Computed values

| formula | symmetry | case | method | remark | result |
|---|---|---|---|---|---|
| Al2O9Y4 | P2_1/c, monoclinic | substitutional Mn impurity at the Al site | r2SCAN, against HSE06's band edges | - | donor depth below E_c 3.35 eV; acceptor transition level relative to the valence band maximum 3.44 eV; energy separation between the deepest defect level and the nearest band edge 2.69 eV; defect PL peak position 1.99 eV; classical capture barrier 0.73 eV |
| S3Sb8Se9 | P-1, triclinic | substitutional Sn impurity at the Sb site | r2SCAN+rVV10, against HSE06's band edges | - | donor depth below E_c 0.95 eV; acceptor transition level relative to the valence band maximum 0.54 eV; energy separation between the deepest defect level and the nearest band edge 0.54 eV |
| CdZnGe2P4 | I-4 | Sb on Ge's site | r2SCAN, against HSE06's band edges | - | donor depth below E_c 0.52 eV; acceptor transition level relative to the valence band maximum 1.64 eV; energy separation between the deepest defect level and the nearest band edge 0.52 eV |
| corundum-type Mg4Nb2O9 | - | Ag in an interstitial position | r2SCAN, against HSE06's band edges | - | donor depth below E_c 0.94 eV; energy separation between the deepest defect level and the nearest band edge 1.77 eV |
| CdMg3S4 | P-43m, cubic | substitutional Ta impurity at the Mg site | r2SCAN, against HSE06's band edges | - | donor depth below E_c 0.19 eV; acceptor transition level relative to the valence band maximum 3.77 eV; energy separation between the deepest defect level and the nearest band edge 1.86 eV |
| O3SiSr | Pm-3m, cubic | substitutional Fe impurity at the Si site | r2SCAN, against HSE06's band edges | - | donor depth below E_c 3.94 eV; acceptor transition level relative to the valence band maximum 0.80 eV; energy separation between the deepest defect level and the nearest band edge 1.00 eV |
| uzonite (As4S5) | - | Ag in an interstitial position | r2SCAN+rVV10, against HSE06's band edges | - | donor depth below E_c 0.53 eV; acceptor transition level relative to the valence band maximum 1.99 eV; energy separation between the deepest defect level and the nearest band edge 0.53 eV |
| MgMo2O7 | P2_1/c, monoclinic | Ag in an interstitial position | r2SCAN, against HSE06's band edges | - | donor depth below E_c 0.81 eV; acceptor transition level relative to the valence band maximum 4.89 eV; energy separation between the deepest defect level and the nearest band edge 0.81 eV |
| ZnIn2SnSb4 | I-42m | interstitial Na | a hydrogen-like model (on r2SCAN's band mass) | a hydrogen-like estimate | donor depth below E_c 0.00 eV; energy separation between the deepest defect level and the nearest band edge 0.00 eV |
| Bi7Br8Rh | P2_1/c, monoclinic | Fe in an interstitial position | r2SCAN+rVV10, against HSE06's band edges | - | donor depth below E_c 0.62 eV; acceptor transition level relative to the valence band maximum 0.68 eV; energy separation between the deepest defect level and the nearest band edge 0.64 eV |
| MgZn7O8 | P3m1 | Cu on Mg's site | r2SCAN, against HSE06's band edges | - | donor depth below E_c 1.81 eV; acceptor transition level relative to the valence band maximum 2.64 eV; energy separation between the deepest defect level and the nearest band edge 1.00 eV |
| Cu2Nb8O21 | C2/m, monoclinic | H in an interstitial position | r2SCAN, against HSE06's band edges | - | donor depth below E_c 0.23 eV; energy separation between the deepest defect level and the nearest band edge 0.23 eV; acceptor transition level relative to the valence band maximum 2.02 eV; ΔE_form(H_i, q = +1) at the VBM -0.39 eV |